crystal, symmetry, system, method, remark, highest phonon wavenumber at q = 0 (without LO–TO splitting) [cm^-1]
rhombohedral PbSc2SnO6, "R3, No. 146", -, MACE-MPA-0+D3(BJ) (machine-learned potential), without LO-TO splitting, 635
FePt2Ni, P4/mmm, -, HSE03, without LO-TO splitting, 233
rhombohedral Sn5SSe3Te, "R3m, No. 160", -, PET-OMat-S (machine-learned potential), without LO-TO splitting, 199
monoclinic AlSI, "C2/m, No. 12", -, rev-vdW-DF2, without LO-TO splitting, 444
trigonal Mo2CrS2Se4, "P3m1, No. 156", -3% biaxial strain in the (0001) plane, rVV10, not the ground state; doubtful; without LO-TO splitting, 462
hexagonal Pt5Cu, "P-62m, No. 189", -, EAM (force field), without LO-TO splitting, 182
Ti2CSi, P63/mmc, -, PBEsol, without LO-TO splitting, 649
ScInO3, R-3, -, PET-MAD-S 1.6 (machine-learned potential), without LO-TO splitting, 635